V2AlAs3 in Amm2 by r2SCAN+rVV10 → enthalpy of formation -0.6 eV/atom
CaZnHf2N4 in Cmcm by r2SCAN meta-GGA → volume per atom 12 Å3/atom
Rb2TiIr3O12 in R-3m by r2SCAN meta-GGA → density 6.31 g/cc, signed distance to the hull of all other phases (positive above) 33 meV per atom, cohesive energy 4.80 eV/atom
Mn3As4 in C2/m by r2SCAN meta-GGA → incompressibility 59 GPa
BeMn2F6 in Ccce, double counting: following, bands: r2scan, kelvin: 600 by r2SCAN+DMFT at 600 K, paramagnetic → DMFT band gap in the paramagnetic phase 6.3 eV, largest dynamically screened local magnetic moment along a single axis in the paramagnetic phase (DMFT) 4.94 Bohr magnetons, maximum DMFT instantaneous local moment √⟨m_z²⟩ 4.95 Bohr magnetons
Cu4BeO5 in I-4m2 by r2SCAN+U → maximum local magnetic moment 0.65 Bohr magnetons, net magnetization 0.00 T, energy by which FM order is favored over the best competing order -22 meV per magnetic atom
BiOF in Pbcm by r2SCAN meta-GGA → density 9.16 g/cc, signed distance to the hull of all other phases (positive above) -25 meV per atom, cohesive energy 3.95 eV/atom; vs measured: BiOF (zavaritskite, P4/nmm): density 9 g/cm³ (measured specific gravity)
Y2Ti2O7 in P21 by r2SCAN meta-GGA → shear modulus 85 GPa, Young's modulus 218 GPa